DFT results

HSE06 gives the ruthenium tin sulfide Ru₃Sn₂S₂ in R3̄m a largest sphere-integrated Ru moment magnitude of 0.53 Bohr magnetons.
r2SCAN gives the Ca-La-Mg compound CaLaMg₄ in Imm2 a bare intraband plasma frequency ħω_p of 3.29 eV, a smallest eigenvalue of the unscreened plasma frequency tensor of 2.78 eV, a first (lowest) plasmon energy of 10.03 eV, a LSPR quality factor −ε′/ε″ (λ = 633 nm) of 1.1, a solar absorptance of an opaque sample of 31 % and a visible light transmission (VLT) through a 10 nm film of 41 %.